First-principles data

We ran r²SCAN on As2CuLaZn (P3m1) and found that its m_h* (ab plane) is 0.26 m₀ and its hole effective mass along the c axis is 0.66 m₀.
We ran r²SCAN+rVV10 on InSbSe (Cm) and found that its m_h* (6° from c*) is 0.23 m₀, its hole effective mass along b is 0.81 m₀ and its hole band mass in a direction inclined at 6° to [100] is 2.3 m₀.
We ran r²SCAN on copper metaborate B2CuO4 and found that its m_h* (ab plane) is 3.8 m₀ and its hole effective mass along the c axis is 2.0 m₀.
When AgCsSe3U (Cmcm) is calculated with r²SCAN+rVV10, the m_h* along a is 0.83 m₀, the hole effective mass along the c axis is 2.4 m₀ and the hole effective mass along b is 31 m₀.
When Cm2H4Te (R-3m) is calculated with r²SCAN, the m_h* (ab plane) is 0.54 m₀ and the hole effective mass along the c axis is 1.2 m₀.
We ran r²SCAN+rVV10 on S4TaY (C2/c) and found that its m_h* (13° from c*) is 0.56 m₀, its hole band mass in a direction inclined at 13° to [100] is 1.1 m₀ and its hole effective mass along b is 1.5 m₀.
When YMg2Ti3S8 (R-3m) is calculated with r²SCAN, the m_h* (ab plane) is 2.7 m₀.
We ran r²SCAN on Cl4La3O4Pu (Pmm2) and found that its m_h* along a is 12 m₀.